Simulation summary

Within r2SCAN, LaNi2Sn2 [P4/nmm] is found to have a volume of 20.3 Å³/atom.